DFT results

At the r²SCAN and r²SCAN+rVV10 level, Ga₂SrTe₄ (I422, #97) shows an electronic part of the relative permittivity (ε_el) of 8.39, an ε_ion of 4.59, a real part of the refractive index of 2.90, a birefringence Δn of 0.479, a R (below E_g) of 0.237 and an electronic dipole polarizability of 38.7 Å³ per formula unit. According to r2SCAN meta-GGA, germanium dioxide (GeO₂) (I4̄2d, #122) (T = 600 K) has a frequency ω at which the normalized cumulative κ_L reaches 50% of 72 cm^-1 and a frequency ω at which the normalized cumulative κ_L reaches 90% of 207 cm^-1. At the r²SCAN+rVV10 and r²SCAN level, rocksalt thallium bromide (Fm3̄m, #225) shows a strongest IR peak position of 64 cm^-1, an integrated intensity of the strongest infrared absorption band of 186 km/mol, a total infrared intensity of 186 km/mol and a highest LO frequency of the IR-active modes of 115 cm^-1. Experiment gives TlBr (Pm-3m) a zone-centre LO phonon of 101 cm⁻¹ (infrared reflectivity oscillator fit). According to r2SCAN meta-GGA, TiZnSiO₅ (Cc, #9) has a stiffness coefficient c46 of -1.7 GPa.